Simulation summary

Task: estimate the r2SCAN meta-GGA result for Be3CoSe4 (P-43m).
Answer: density 4.55 g/cm³, energy above competing phases 33 meV/atom and cohesive energy 4.03 eV/atom

Q: What does r2SCAN meta-GGA give for NiCu4Al5 (C2/m)?
A: The density is 5.55 g/cm³, the energy above competing phases is 32 meV/atom, the cohesive energy is 4.14 eV/atom and the states at Fermi level is 0.23 per eV per atom.

Q: What does r2SCAN meta-GGA give for Lu5Zr3Co16 (P3m1)?
A: The density is 10.03 g/cm³, the energy above competing phases is 20 meV/atom, the cohesive energy is 4.97 eV/atom and the states at Fermi level is 0.78 per eV per atom.

Q: What does r2SCAN+U give for CaMn4O5 (I4/m, #87)?
A: The density is 4.91 g/cm³ and the energy above competing phases is 11 meV/atom.

Task: estimate the r2SCAN+U result for GaV2O4F (C2/m, #12).
Answer: density 4.51 g/cm³ and energy above competing phases 69 meV/atom

Q: What does r2SCAN+U give for Lu2CuO4 (I4/mmm, #139)?
A: The density is 9.65 g/cm³ and the energy above competing phases is 84 meV/atom.

Task: estimate the r2SCAN+rVV10 result for Ca2ZnSb2O8 (C2/m, #12).
Answer: density 5.00 g/cm³, energy above competing phases 70 meV/atom and cohesive energy 4.89 eV/atom

Task: estimate the r2SCAN meta-GGA result for Y3RhO (I4/mcm, #140).
Answer: density 6.33 g/cm³, energy above competing phases 131 meV/atom, cohesive energy 5.70 eV/atom and states at Fermi level 1.06 per eV per atom

Q: What does r2SCAN+U give for WSi2O6 (C2/c)?
A: The density is 5.02 g/cm³ and the energy above competing phases is 84 meV/atom.

Task: estimate the r2SCAN+rVV10 result for Tl2Pt3Sb2O12 (C2/m, #12).
Answer: density 7.73 g/cm³, energy above competing phases 81 meV/atom and cohesive energy 4.32 eV/atom

Task: estimate the r2SCAN meta-GGA result for Fe3CoSi4 (P1).
Answer: density 6.51 g/cm³, energy above competing phases 0 meV/atom, cohesive energy 5.01 eV/atom and states at Fermi level 0.17 per eV per atom

Q: What does r2SCAN meta-GGA give for AgGaTe2 (I-42d)?
A: The density is 5.85 g/cm³, the energy above competing phases is -42 meV/atom and the cohesive energy is 2.90 eV/atom.
As measured, it has a density of 6.05 g/cm³ (chalcopyrite, X-ray) and a cohesive energy of 2.81 eV per atom (mass spectrometry).

Task: estimate the r2SCAN meta-GGA result for Li5MgZnAs3 (P3m1, #156).
Answer: density 3.46 g/cm³ and cohesive energy 2.73 eV/atom

Q: What does r2SCAN meta-GGA give for MgCdZnAs2 (I41/acd, #142)?
A: The density is 5.06 g/cm³, the energy above competing phases is 19 meV/atom and the cohesive energy is 2.39 eV/atom.

Task: estimate the r2SCAN+rVV10 result for As2Se2S (P21/c, #14).
Answer: density 4.42 g/cm³ and cohesive energy 3.06 eV/atom

Task: estimate the r2SCAN meta-GGA result for Co3RuBe4 (Fmm2).
Answer: density 6.93 g/cm³, energy above competing phases 83 meV/atom, cohesive energy 4.63 eV/atom and states at Fermi level 0.60 per eV per atom

Task: estimate the r2SCAN meta-GGA result for MgGeN2 (magnesium germanium nitride) (Pmc21, #26).
Answer: density 4.44 g/cm³, energy above competing phases 38 meV/atom and cohesive energy 4.49 eV/atom
In the lab, MgGeN2 (Pna21) shows a density of 4.41 g/cm³ (X-ray density, X-ray powder diffraction).

Q: What does r2SCAN meta-GGA give for Ca4NdO5 (I4/m, #87)?
A: The density is 4.48 g/cm³, the energy above competing phases is 71 meV/atom and the states at Fermi level is 0.19 per eV per atom.

Q: What does r2SCAN+rVV10 give for half-Heusler LuPtSb (F-43m, #216)?
A: The density is 11.74 g/cm³, the energy above competing phases is 627 meV/atom and the cohesive energy is 5.18 eV/atom.

Task: estimate the r2SCAN meta-GGA result for cubic boron arsenide (F-43m, #216).
Answer: density 5.20 g/cm³ and cohesive energy 4.63 eV/atom
In the lab, it shows a density of 5.22 g/cm³ (zincblende, 300 K).

Q: What does r2SCAN meta-GGA give for Nb8V2Tc4O7 (P4/mmm, #123)?
A: The density is 8.24 g/cm³, the energy above competing phases is 57 meV/atom, the cohesive energy is 6.62 eV/atom and the states at Fermi level is 0.41 per eV per atom.

Task: estimate the r2SCAN meta-GGA result for Cs2Cd2InAlTe6 (C2/c).
Answer: density 4.82 g/cm³, energy above competing phases -1 meV/atom and cohesive energy 2.77 eV/atom

Task: estimate the r2SCAN+rVV10 result for MgGa2Te2 (I41/amd, #141).
Answer: density 4.61 g/cm³, energy above competing phases 50 meV/atom and cohesive energy 3.11 eV/atom

Q: What does r2SCAN meta-GGA give for B22P3S4 (R-3m)?
A: The density is 2.51 g/cm³, the energy above competing phases is 9 meV/atom and the cohesive energy is 5.81 eV/atom.